{"formula": "MoSSe", "case": "sheet, +1.5% biaxial strain in its plane", "xc": "Stillinger-Weber (force field)", "remark": "without LO-TO splitting", "ω_max(Γ) [1/cm]": 480}